Calculated properties

HSE06 (relaxed in HSE06) predicts that an interstitial O2 molecule in amorphous In-Ga-Zn oxide (In:Ga:Zn = 1:4:1) (at a site beside a void where it rests at charge 0 as a triplet O2 molecule, with O bonded to no metal, and O bonded to no metal) (remark: a learned potential made the glass; not checked against measurements, and a related check on crystals missed; one site in one model) has an effective electron correlation energy (U) of 0.46 eV.
rev-vdW-DF2 gives Mo adatom bearing a cyclic CCHCHCHCHCH ligand on Mo(110) (remark: this method missed its lab check) an energy of formation from Mo(s), CH₄(g) and H₂(g) of 5.27 eV.
PBE0-D3(BJ)/SMD//B3LYP-D4 with 12 explicit outer waters predicts that the aqueous equilibrium HI ⇌ I⁻ + H⁺ (remark: the method's mean absolute error on like measurements is 1.6 log units; a species often fell apart among outer waters) has a pKa (25 °C) of -16.0.
HSE06 on r2SCAN geometries predicts that an O atom (bonded to 3 In and 1 Ga at 2.04 to 2.36 Å) in amorphous In-Ga-Zn oxide (In:Ga:Zn = 2:2:1) (defect-free, quenched sample 6) (remark: such values missed their lab check; a learned potential made the glass) has a ¹⁷O quadrupolar coupling constant C_Q of 3.03 MHz.
LAK on r2SCAN geometries predicts that an O atom (neighbours Zn at 1.91 Å (which has 3 O), Zn at 1.93 Å (4 O), Zn at 2.00 Å (4 O), Zn at 2.01 Å (3 O); 3.84 Å from the defect) at an O vacancy holding one H (charge 0; as H on metal; the missing O was bonded to 1 Ga and 3 Zn; nearest metals Zn at 1.8 Å, Ga at 1.9 Å, Zn at 2.2 Å, Zn at 2.7 Å and Zn at 3.5 Å) in amorphous In-Ga-Zn-O (In:Ga:Zn = 1:3:6) (remark: a learned potential made the glass; it may ionize in a larger cell; this form is never the stable one in HSE06) has a s contribution to the local spin moment in the PAW sphere of 0.010 electrons and an atomic p spin population (PAW sphere) of 0.068 electrons.
PBEsol ΔSCF on r2SCAN+rVV10 geometries predicts that a C atom (in a molecule with no bond to the surface; bonded to 2 H and 2 C; one of 2 alike) of intact adsorbed Ru(EtCp)2 on non-crystalline InGaZnO₄ carrying 6.9 OH per nm² of surface (0.86 nm⁻² coverage) (remark: not checked against measurements; one small patch, and a learned potential made the glass; the surface is metastable, as it has a lower form) has a core-level C 1s binding-energy shift (relative to C bonded to 2 H and 2 C in gaseous Ru(EtCp)2) of -0.44 eV.
ωB97X-D3(BJ) gives the gas-phase reaction RhH(CO)₄ + HI → RhI(CO)₄ + H₂ a ΔrS(298 K, 1 bar) of -27.9 J/(mol K) and a zero-point vibrational energy contribution to the heat of reaction of -6.9 kJ/mol.
RPBE at r2SCAN's lattice predicts that an interstitial carbon atom in monoclinic HfO₂ (charge +2, C1 symmetry, local vibrational mode: the 2nd highest of 3, an asymmetric O-C-O stretch) (remark: its lab check passed, but had no case like this) has a harmonic wavenumber of 1126 cm-1.